Simulation summary

GeSSe$_{3}$Sn (space group Cm), 2D sheet, 1 layer
functional: revPBE+D3(BJ)
remark: doubtful
electron affinity (EA): 5.50 eV

monoclinic Ba$_{2}$BiO$_{6}$Ta (010), 12.1 Å film
functional: AM05
electron affinity (EA): 2.13 eV

SSeSn (space group P3m1), 2D sheet, 4 layers
functional: LAK
remark: doubtful
electron affinity (EA): 5.43 eV

chalcopyrite MgSiAs2 (space group I-42d), (110) surface, 10.5 Å film
functional: GGA-PBE
electron affinity (EA): 4.23 eV

Ga$_{2}$O$_{3}$ (gallium(III) oxide), (100)-oriented slab, about 12 Å thick, with Al for the outermost Ga
functional: LDA
electron affinity (EA): 4.27 eV

Pb$_{3}$S$_{2}$Se (100) (space group C2/m), 19.3 Å film
functional: PW91
electron affinity (EA): 4.09 eV

CuPt-type In$_{0.5}$Ga$_{0.5}$P (11$\bar{2}$0), 4.1 Å film
functional: HSE06@PBE
electron affinity (EA): 3.35 eV

RuS2 (space group Pnnm), (001) surface, 19.8 Å film
functional: r²SCAN
electron affinity (EA): 4.71 eV

ordered Cd$_{0.5}$Zn$_{0.5}$O (11$\bar{2}$0) (space group R3m), 8.4 Å film
functional: GGA-PBEsol
electron affinity (EA): 4.96 eV

vacancy-ordered double perovskite cesium hafnium chloride (110), 10.9 Å film
functional: GGA-PBE
electron affinity (EA): 3.04 eV

ordered Hf$_{0.5}$Zr$_{0.5}$O$_{2}$ (110) (space group I4$_{1}$/a), 7.1 Å film
functional: r²SCAN
electron affinity (EA): 2.04 eV

A7 antimony (0001), 3.7 Å film
functional: PBE+SOC
electron affinity (EA): 4.16 eV